initially clean Ge(100)-p(2×2) (asymmetric dimers) with 6.3 Cl/nm² added, recoil ejection of Cl from the surface, T = 0 K, cell area A = 1.28 nm², outward recoil ⊥ surface, outermost Cl bound to 1 surface Ge; r2SCAN molecular dynamics (remark: not checked against measurements); estimated residual outward kinetic energy of Cl after escape, for a recoil energy of 4.026 eV 0.08 eV; estimated residual outward kinetic energy of Cl after escape, for a recoil energy of 5.227 eV 1.46 eV